Relaxed structures from a DFT study of the aqueous cleavage of the Si-O bond of Si(OH)3-OAs(OH)2 (a cluster model of arsenic-doped oxide) by water (helped by NH3); 3 further explicit waters

They can include metastable forms and fragments. Learned potentials proposed many of the starting structures.

The reactants' complex (1 As, 16 H, 1 N, 10 O and 1 Si atoms, singlet), relaxed in B3LYP-D4 in a continuum of water:
29
pbc="F F F"
O -1.798 -0.131 -0.196
As -1.778 0.135 1.506
O -0.635 -1.288 1.904
O -0.521 1.489 1.625
Si 0.968 1.969 1.185
O 1.124 3.578 1.489
O 1.234 1.769 -0.422
O 2.153 1.201 2.006
O -0.958 1.679 -1.895
N -0.192 -1.948 -1.318
O 2.316 -0.616 -1.22
O 2.068 -1.442 1.448
O -4.084 -1.009 -1.308
H -0.142 -2.798 -0.748
H -0.696 -1.475 2.856
H 0.941 3.894 2.387
H 0.436 1.826 -1.026
H 2.202 0.215 1.886
H -1.372 1.028 -1.249
H -1.511 2.474 -1.855
H 0.759 -1.537 -1.407
H -0.838 -1.235 -0.845
H -0.552 -2.192 -2.246
H 3.06 -0.552 -1.837
H 2.039 0.31 -1.012
H 1.085 -1.476 1.532
H 2.241 -1.324 0.49
H -4.295 -1.85 -0.877
H -3.254 -0.696 -0.855

The products' complex (1 As, 16 H, 1 N, 10 O and 1 Si atoms, singlet), relaxed in B3LYP-D4 in a continuum of water:
29
pbc="F F F"
O 3.467 0.985 -0.983
As 3.053 1.655 0.722
O 2.467 0.015 1.435
O 1.483 2.228 0.345
Si 0.462 -0.564 -1.532
O -0.685 -1.389 -2.337
O 0.579 -1.175 -0.006
O 1.868 -0.773 -2.346
O -2.467 1.365 -0.345
N -0.615 1.367 1.865
O -2.988 -1.358 -0.87
O 0.073 1.028 -1.461
O -1.627 -1.959 1.395
H 4.426 0.839 -1.039
H 3.228 -0.522 1.715
H -1.577 -1.438 -1.909
H 1.289 -0.78 0.577
H 2.58 -0.192 -1.977
H -1.636 1.356 -0.871
H -2.839 0.471 -0.504
H -1.409 1.344 1.189
H -0.842 1.984 2.65
H 0.251 1.716 1.356
H -2.639 -1.703 -0.008
H -0.448 0.42 2.218
H 0.639 1.559 -0.798
H -3.785 -1.869 -1.073
H -1.53 -2.891 1.642
H -0.779 -1.718 0.948

An intermediate (1 As, 16 H, 1 N, 10 O and 1 Si atoms, singlet), relaxed in B3LYP-D4 in a continuum of water:
29
pbc="F F F"
O -1.454 -0.349 2.211
As -0.199 0.888 2.873
O 1.23 -0.001 2.167
O -0.39 2.094 1.612
Si -0.173 2.053 -0.184
O 1.465 1.674 0.089
O -0.794 3.618 -0.248
O -1.229 0.74 -0.358
O 1.267 -2.496 0.944
N 0.129 -1.461 -1.452
O 0.15 2.096 -1.913
O -1.258 -3.091 1.96
O 1.683 0.25 -3.13
H -2.283 -0.218 2.703
H 1.524 0.523 1.374
H 1.991 1.562 -0.716
H -1.097 3.922 0.619
H -1.538 0.366 0.493
H 0.424 -2.887 1.267
H 1.302 -1.636 1.424
H -0.439 -2.174 -1.92
H 0.635 -1.889 -0.642
H 0.793 -1.037 -2.132
H -0.601 2.39 -2.446
H 1.518 0.239 -4.084
H -1.912 -3.35 1.294
H -0.483 -0.693 -1.091
H -1.364 -2.114 2.055
H 1.104 0.978 -2.769

An intermediate (1 As, 16 H, 1 N, 10 O and 1 Si atoms, singlet), relaxed in B3LYP-D4 in a continuum of water:
29
pbc="F F F"
O 0.473 -2.452 -0.097
As 0.21 -1.846 -1.702
O 1.523 -0.544 -1.839
O -1.178 -0.685 -1.349
Si -1.712 0.325 -0.149
O -2.106 1.651 -1.211
O -0.625 1.292 0.701
O -3.287 0.14 0.371
O 2.088 0.725 0.55
N 0.16 1.714 -2.873
O -1.214 -1.057 1.141
O 0.195 -0.594 3.407
O 2.125 -1.735 1.818
H -0.809 -0.761 1.999
H 1.761 -0.138 -0.964
H -2.867 1.485 -1.785
H -0.659 2.22 0.423
H -3.412 -0.592 0.991
H 2.244 -0.078 1.093
H 2.836 -2.373 1.973
H 0.72 0.885 -2.553
H -0.071 1.608 -3.867
H -0.725 1.765 -2.308
H 1.138 0.94 0.696
H -0.518 -1.703 0.713
H 0.98 -1.011 2.976
H 0.449 0.332 3.546
H 0.706 2.573 -2.749
H 1.575 -2.084 1.051
